AlClF2 on Al/Ru-terminated RuAl(110); rev-vdW-DF2 (remark: this method missed its lab check on binding energies; some starts fell apart, so it may be short-lived); harmonic free energy of adsorption at 10 Pa (200 °C) -0.73 eV; harmonic free energy of adsorption at 10 Pa (300 °C) -0.48 eV; harmonic free energy of adsorption at 10 Pa (400 °C) -0.23 eV
AlH2Cp adsorbed on Al-terminated D023-ZrAl3(110); RPBE//rev-vdW-DF2 (remark: the same calculation in rev-vdW-DF2 missed its lab check on binding energies); harmonic free energy of adsorption at 10 Pa (200 °C) -0.17 eV; harmonic free energy of adsorption at 10 Pa (300 °C) 0.11 eV; harmonic free energy of adsorption at 10 Pa (400 °C) 0.39 eV